Calculated properties

Pd5La [#191] by anisotropic Eliashberg theory in PBEsol → superconducting temperature by anisotropic Eliashberg theory 1.6 K
BiPtCa [#216] by anisotropic Eliashberg theory in PBEsol → superconducting temperature by anisotropic Eliashberg theory 0.4 K
SnNaTe2 [#166] by anisotropic Eliashberg theory in PBEsol → superconducting temperature by anisotropic Eliashberg theory 0.8 K
orthorhombic perovskite NbSrO3 by anisotropic Eliashberg theory in PBEsol → superconducting temperature by anisotropic Eliashberg theory 0.0 K
Zr6CO2 [P-31m] by anisotropic Eliashberg theory in PBEsol → superconducting temperature by anisotropic Eliashberg theory 13.3 K
PtPdAc2 [#38] by anisotropic Eliashberg theory in PBEsol → superconducting temperature by anisotropic Eliashberg theory 0.0 K
ZnZr2Hf [#123] by anisotropic Eliashberg theory in PBEsol → superconducting temperature by anisotropic Eliashberg theory 4.3 K
La5Mg [R32] by anisotropic Eliashberg theory in PBEsol → superconducting temperature by anisotropic Eliashberg theory 5.6 K
TaInS2 [#187] by anisotropic Eliashberg theory in PBEsol → superconducting temperature by anisotropic Eliashberg theory 0.8 K
InHgLi2 [#225] by anisotropic Eliashberg theory in PBEsol → superconducting temperature by anisotropic Eliashberg theory 1.6 K
Be3Cu [#139] by anisotropic Eliashberg theory in PBEsol → superconducting temperature by anisotropic Eliashberg theory 0.4 K
TaAs2S2 [#156] by anisotropic Eliashberg theory in PBEsol → superconducting temperature by anisotropic Eliashberg theory 5.6 K